First-principles data

When a (001) slab of intermetallic Co3Pd2 (slab thickness ca. 8 Å, Miller indices {210} in the underlying cubic lattice, Ni substitution at the outermost Pd positions) is calculated with LDA (VWN), the net spin moment is 1.28 μ_B/atom.

When the (0 0 1) surface plane of intermetallic CoPt [Pmma] (18.2-Å-thick slab) is calculated with DFT-PBEsol, the net spin moment is 1.17 μ_B/atom.